Computed values

Within r2SCAN+SOC, a (0001)-oriented surface of AlAu (P63/mcm) (4.8 Å thick layer) (remark: doubtful) is found to have a density of states within about 0.2 eV of the Fermi level of 0.330 states/eV per atom. A (100)-oriented film of Au5Cu (slab thickness of about 10 Å) was studied in DFT-r2SCAN (remark: doubtful), where its density of states within about 0.2 eV of the Fermi level equals 0.337 states/eV per atom. A (100)-oriented surface of CoPPd (P4/nmm) (7.1 Å thick layer) was studied in DFT-r2SCAN (remark: doubtful), where its density of states within about 0.2 eV of the Fermi level equals 0.547 states/eV per atom. Pd4Sc5Zn (P4/mmm) was studied in DFT (LDA), where its density of states within about 0.2 eV of the Fermi level equals 0.777 states/eV per atom. Within DFT-PBEsol, a (10-10)-oriented surface of MgRhY (P-62m) (18.8 Å thick layer) is found to have a density of states within about 0.2 eV of the Fermi level of 0.513 states/eV per atom. A (010)-oriented surface of ordered Zr0.5Ti0.5Si2 (P-1) (15.1 Å thick layer) was studied in HSEsol, where its density of states within about 0.2 eV of the Fermi level equals 0.246 states/eV per atom. MoSi2-type Au2Al (I4/mmm) was studied in MS0, where its density of states within about 0.2 eV of the Fermi level equals 0.232 states/eV per atom and its mean Fermi velocity equals 11.80 10⁵ m/s. The (10-10) surface of LaRu2NiGa4 (R-3m) (6.0 Å film) was studied in HSE12s, where its density of states within about 0.2 eV of the Fermi level equals 0.404 states/eV per atom. A (110)-oriented surface of Au3CuHf2 (P4mm) (7.4 Å thick layer) was studied in DFT-PBEsol, where its density of states within about 0.2 eV of the Fermi level equals 0.514 states/eV per atom. A (110)-oriented surface of NiRh3 (Pmmm) (4.3 Å thick layer) was studied in DFT (LDA), where its density of states within about 0.2 eV of the Fermi level equals 2.037 states/eV per atom. Within DFT-HSE06, a (11-20)-oriented surface of InScZn (P63mc) (8.9 Å thick layer) is found to have a density of states within about 0.2 eV of the Fermi level of 0.440 states/eV per atom. Within DFT-PBEsol, In2LaPdRh (P4/nmm) is found to have a density of states within about 0.2 eV of the Fermi level of 0.648 states/eV per atom. A sheet of NbWS3Se (Pm) (2 layers) was studied in HSE06+D3(BJ), where its density of states within about 0.2 eV of the Fermi level equals 0.310 states/eV per atom. A (110)-oriented film of ordered W0.5Mo0.5Pt2 (thickness ≈ 8 Å, V substituted for the outermost Mo) was studied in DFT-HSE06, where its density of states within about 0.2 eV of the Fermi level equals 0.567 states/eV per atom. WMo2CrN4 (P-6m2) was studied in DFT-r2SCAN, where its density of states within about 0.2 eV of the Fermi level equals 0.481 states/eV per atom. AlC2Hf4Te (P-6m2) was studied in DFT-HSE06, where its density of states within about 0.2 eV of the Fermi level equals 0.145 states/eV per atom.